compound & method & remark & molar reaction enthalpy Δ$_{r}$H at T = 298 K [kJ/mol] & reaction Gibbs energy Δ$_{r}$G at 100 °C and 1 bar [kJ/mol] & reaction Gibbs energy Δ$_{r}$G at 200 °C and 1 bar [kJ/mol] & reaction Gibbs energy Δ$_{r}$G at 300 °C and 1 bar [kJ/mol] & reaction Gibbs energy Δ$_{r}$G at 400 °C and 1 bar [kJ/mol] \\
\hline
gas-phase oxidative addition RhCp + NH3 → RhH(NH2)Cp & ωB97M-V//ωB97X-D3(BJ) & this method missed its lab check on transition metals' reaction enthalpies & -100.9 & -43.2 & -27.6 & -12.0 & 3.3 \\